Simulation summary

Ge$_{5}$Si(010) surface (Imm2, no. 44), 6.1 Å thick hydrogen-passivated film
functional: PBE0@PBE
ionization potential (IP): 5.34 eV

vacancy-ordered double perovskite Rb2HfCl6 (Fm-3m)
functional: HSEsol
calculated VBM–CBM gap: 5.46 eV

δ-HfN(001) surface, 11.3 Å slab
functional: r2SCAN meta-GGA
surface energy per unit area: 1.66 J m-2

Pb$_{2}$SeTe(11-20) surface (R-3m, no. 166), 6.6 Å slab
functional: HSE03
remark: doubtful: the step to a band edge, which was taken from another method's bands, may not hold here
WF: 4.45 eV

Al$_{4}$GeO$_{8}$(001) surface (C2/m, no. 12), 7.6 Å slab
functional: MACE-MPA-0+D3(BJ) (machine-learned potential)
surface energy per unit area: 1.48 J m-2

hafnon (HfO$_{4}$Si), (110) slab, 7.0 Å slab
functional: HSE06@PBE
calculated direct gap E$_{g}$,dir: 6.082 eV

Hg$_{2}$SeTe$_{4}$Zn$_{3}$(010) surface (Imm2, no. 44), 4.3 Å slab
functional: DFT-LDA
E$_{vac}$ − E$_{CBM}$: 3.96 eV

AgAu$_{2}$Pt$_{3}$ (Amm2, no. 38)
functional: DFT (PBEsol)
length of lattice vector a: 4.762 Å
length of lattice vector b: 2.772 Å
c-axis length: 14.43 Å

MoP (P-6m2), (11-20) surface, 8.0 Å film
functional: DFT-LDA
mean nearest-neighbor separation: 2.391 Å
separation of the film's two opposite outermost atomic planes: 6.595 Å
shortest interatomic distance: 2.360 Å

Bi$_{2}$Sb$_{2}$Se$_{3}$Te$_{3}$ (P-1, no. 2), Bi$_{Te}^{0}$ defect (3-fold site), 30 atoms per supercell, pure elements as reference
functional: BLYP+D3(BJ)
remark: doubtful: it includes the strain energy of another functional's geometry
E$_{form}$: 0.59 eV

Zr2SnPtS8 (C2/m), sheet, 2 layers
functional: DFT-LDA
E$_{vac}$ − E$_{CBM}$: 5.65 eV

PtCu (P-6m2)
functional: PET-MAD-S 1.6 (machine-learned potential)
volume per atom: 13.7 Å3/atom

Cu$_{2}$IN$_{2}$Sc (P-6m2, no. 187)
functional: DFT (PBEsol)
remark: without LO-TO splitting
highest phonon wavenumber at q = 0 (without LO–TO splitting): 431 cm-1

Na3Y3Se2S4 (P-1)
functional: SevenNet-0 (machine-learned potential)
polycrystalline transverse sound velocity: 2.511 km s⁻¹
Θ$_{D}$ (elastic): 288.1 K

1T-Se$_{2}$Ti, atomically thin sheet, 2 layers thick
functional: PBE+D3(BJ)
WF: 5.34 eV

monoclinic Ga$_{2}$Se$_{3}$(010) surface, 11.7 Å slab
functional: PBE0@PBE
calculated direct gap E$_{g}$,dir: 2.993 eV
experiment: bulk Ga2Se3 (β, Cc): band gap 1.98 eV (300 K, electrical)

SnZr$_{3}$ (Fm-3m, no. 225), Va$_{Sn}^{0}$ defect, supercell of 32 atoms
functional: DFT (PBEsol)
average outward movement of the atoms coordinating the defect site: -0.194 Å
greatest distance moved by any host atom: 0.194 Å

HfSSe (C2/m, no. 12), atomically thin sheet, 2 layers thick
functional: rev-vdW-DF2
ionization potential (IP): 6.05 eV

TaMo3S8 (P-6m2), Cl substituting for S (site 3 of 4), 1 in 24
functional: GFN1-xTB (tight binding)
remark: doubtful: it relaxed to a cell whose proportions differ from the given one's by over 8%
N(E) within ~0.4 eV of E$_{F}$: 0.330 states/eV per atom

AsIn, (110) thin film, approximately 9 Å thick, with N on the outermost As sites
functional: HSE06@PBE
ionization potential (IP): 5.23 eV

S$_{3}$Se$_{5}$Sn$_{4}$ (P1, no. 1), Bi$_{Sn}$ defect (site 3 of 4), sublattice concentration 1/8
functional: r2SCAN+D3(BJ)
length of lattice vector a: 3.793 Å
length of lattice vector b: 6.567 Å
c-axis length: 12.80 Å
average bond length at the dopant site (6 nearest neighbors): 2.774 Å
atomic volume change ΔΩ/Ω$_{0}$: 1.264 %

AsIn$_{3}$P$_{2}$ (Cm, no. 8), As$_{P}^{0}$ defect, supercell of 30 atoms
functional: HSE06 hybrid DFT
calculated widest gap in the density of states around E$_{F}$: 0.904 eV
calculated E$_{gap}$ (HOMO-LUMO): 0.904 eV

Pb4Ga2NbVO12 (I4/mmm)
functional: DFT (PBEsol)
mass density: 8.993 g/cm^3
mean nearest-neighbor separation: 2.066 Å
length of lattice vector a: 5.528 Å
c-axis length: 15.76 Å
average distance from Nb to its 6 nearest neighbors: 1.985 Å
average distance from V to its 6 nearest neighbors: 1.888 Å

rock-salt ClLi (Fm-3m, no. 225), Mg$_{Li}$ defect, sublattice concentration 1/27
functional: DFT (PBE)
remark: doubtful: it includes the strain energy of another functional's geometry
ΔE$_{sub}$: 3.07 eV